First-principles data

amorphous SiO2 with 4.1 OH per nm², reaction O-H* + Hf(NMe2)4 → O-Hf(NMe2)3* + HNMe2 (Hf(NMe2)4 = tetrakis(dimethylamido)hafnium) at a full inhibitor layer of pivalic acid (bound by tBuCOOH + OH* → C5H9O2* + H2O; 2.8 per nm²), 1.45 nm² cell, gas at 10 Pa / transition-state theory on optB88-vdW//r2SCAN+rVV10 (remark: not checked against measurements; an unconfirmed saddle; one patch of a glass that a learned potential made; the slab has a lower form; with estimated vibrations) / Arrhenius activation energy of the reaction from the adsorbed state at 250 °C: 0.60 eV / log10 of the first-order rate constant for reaction of the adsorbed species, in s⁻¹, at 250 °C: 1.9 / log10 of the rate constant of the reverse reaction in s⁻¹ at 250 °C: 10.4 / log10 γ (γ = reaction probability per collision) at 250 °C: -7.3
β-Si3N4(0001) with 6.0 OH and 6.0 NH per nm², carrying the product of O-H* + MoO2Br2 → O-MoO2Br* + HBr, reaction MoO2Br* + H2 → MoHO2* + HBr, surface cell area 1.50 nm², p = 10 Pa / transition-state theory on rev-vdW-DF2//r2SCAN+rVV10 (remark: not checked against measurements; the reference surface relaxed to a lower form; the slab has a lower form) / Arrhenius activation energy of the reaction from the adsorbed state at 250 °C: 1.38 eV / log10 of the first-order rate constant for reaction of the adsorbed species, in s⁻¹, at 250 °C: -3.2 / log10 of the rate constant of the reverse reaction in s⁻¹ at 250 °C: 10.2 / Arrhenius-form activation energy for release of the gaseous product from the surface at 250 °C: 0.17 eV / lg(k_des/s⁻¹) for gaseous product desorption, T = 250 °C: 13.0 / log10 γ (γ = reaction probability per collision) at 250 °C: -16.6
clean (0001) facet of Ru, reaction Hf(NMe2)4 → C8H23HfN4* + H* (by C-H scission; Hf(NMe2)4 = tetrakis(dimethylamido)hafnium) at a full inhibitor layer of butanoic acid (bound by nPrCOOH → C4H7O2* + ½ H2; 6.3 per nm²), surface cell area 1.57 nm², p = 10 Pa / transition-state theory on rev-vdW-DF2//r2SCAN+rVV10 (remark: not checked against measurements; from a constrained structure, not a true saddle; the inhibitors move aside, over an unknown barrier; with estimated vibrations) / Arrhenius activation energy of the reaction from the adsorbed state at 250 °C: 7.44 eV / log10 of the first-order rate constant for reaction of the adsorbed species, in s⁻¹, at 250 °C: -63.0 / log10 γ (γ = reaction probability per collision) at 250 °C: -78.6
clean (100)-oriented TiN surface, reaction RuCp2 → C10H9Ru* + H* (by C-H scission, on the surface's metal atoms; RuCp2 = bis(cyclopentadienyl)ruthenium) at a full inhibitor layer of ethanol (bound by EtOH → C2H5O* + ½ H2; 6.7 per nm²), surface cell area 1.78 nm², p = 10 Pa / transition-state theory on r2SCAN+rVV10 (remark: not checked against measurements; from a constrained structure, not a true saddle; with estimated vibrations) / Arrhenius activation energy of the reaction from the adsorbed state at 250 °C: 2.88 eV / log10(ν / s⁻¹) of the reaction out of the adsorbed state at 250 °C: 12.8 / log10 of the first-order rate constant for reaction of the adsorbed species, in s⁻¹, at 250 °C: -15.0 / log10 γ (γ = reaction probability per collision) at 250 °C: -27.6
clean (110) facet of W, reaction HfCl4 → HfCl3* + Cl* at a full inhibitor layer of (dimethylamino)dimethyl(octyl)silane (bound by SiMe2(nOct)(NMe2) → SiC11H26N* + CH3*; 1.3 per nm²), surface cell area 1.48 nm², p = 10 Pa / transition-state theory on rev-vdW-DF2//r2SCAN+rVV10 (remark: not checked against measurements; from a constrained structure, not a true saddle; the top may be a constrained point on the way into the layer; with estimated vibrations) / Arrhenius activation energy of the reaction from the adsorbed state at 250 °C: 0.61 eV / log10 of the first-order rate constant for reaction of the adsorbed species, in s⁻¹, at 250 °C: 6.1 / log10 of the rate constant of the reverse reaction in s⁻¹ at 250 °C: -0.5 / log10 of the forward turnover frequency in s⁻¹ at 250 °C, neglecting the reverse reaction: -2.7
a-Al2O3 slab with 7.2 surface OH per nm², reaction Mo(CO)6 → Mo(CO)5* + CO at a full inhibitor layer of (dimethylamino)dimethyl(octyl)silane (bound by SiMe2(nOct)(NMe2) + H* → SiC10H23* + C2H7N; 2.7 per nm²), less one molecule per cell,, surface cell area 1.11 nm², p = 10 Pa / transition-state theory on r2SCAN+rVV10 (remark: not checked against measurements; an unconfirmed saddle; one patch of a glass that a learned potential made; the slab has a lower form; with estimated vibrations) / Arrhenius activation energy of the reaction from the adsorbed state at 250 °C: 1.68 eV / log10(ν / s⁻¹) of the reaction out of the adsorbed state at 250 °C: 12.3 / log10 of the first-order rate constant for reaction of the adsorbed species, in s⁻¹, at 250 °C: -3.9 / log10 of the rate constant of the reverse reaction in s⁻¹ at 250 °C: 6.8 / log10 γ (γ = reaction probability per collision) at 250 °C: -15.9
bare Cu(111), reaction Ru(EtCp)2 → C14H17Ru* + H* (by C-H scission; Ru(EtCp)2 = bis(ethylcyclopentadienyl)ruthenium) at a full inhibitor layer of diethyl sulfide (bound by Et2S → C4H9S* + ½ H2; 2.7 per nm²), 1.48 nm² cell, gas at 10 Pa / transition-state theory on optB88-vdW//r2SCAN+rVV10 (remark: not checked against measurements; an unconfirmed saddle; the inhibitors move aside, over an unknown barrier; with estimated vibrations) / Arrhenius activation energy of the reaction from the adsorbed state at 250 °C: 1.66 eV / log10 of the first-order rate constant for reaction of the adsorbed species, in s⁻¹, at 250 °C: -2.2 / log10 of the rate constant of the reverse reaction in s⁻¹ at 250 °C: 9.2 / log10 γ (γ = reaction probability per collision) at 250 °C: -13.2